Crystal; Space group; Functional; Result
Ti6Ga2C; Fm-3m; HSE06; total magnetic moment per atom 0.3 μB per atom
Ba3SSe2; P-3m1; GGA-PBEsol; "wavenumber of the lowest-lying optical phonon at the Brillouin zone centre (negative if imaginary) 61.77 1/cm; average high-frequency dielectric constant 5.339; average κ_L at 300 K 4.535 W/(m K); κ_L perpendicular to c at 300 K 4.465 W/(m K); c-axis phonon thermal conductivity κ_ph at T = 300 K 4.675 W/(m K); direction-averaged lattice contribution to the thermal conductivity at 300 K with every element isotopically pure 4.586 W/(m K)"
zinc-blende BeS; F-43m; HSE06+BSE; "E_B of the lowest-lying direct exciton 0.369 eV; lowest dipole-allowed exciton energy 6.369 eV; BSE refractive index at 589 nm 2.497"
LaBiRuAlO6; R3; rev-vdW-DF2; V/N 12 Å3/atom